Simulation summary

Within DFT-HSE06, a (10-10)-oriented film of Al1 Ga2 Zr6 (slab thickness of about 13 Å, indexed in the ordered cell, Ga atoms nearest the surface replaced with In) is found to have a near-Fermi-level density of states (DOS, window half-width ≈ 0.2 eV) of 0.882 states/eV per atom.
Within DFT-PBEsol, the (001) surface of Ge2 Y1 Zn2 (space group Cmcm) (film thickness 4.0 Å) (remark: doubtful) is found to have a near-Fermi-level density of states (DOS, window half-width ≈ 0.2 eV) of 0.363 states/eV per atom.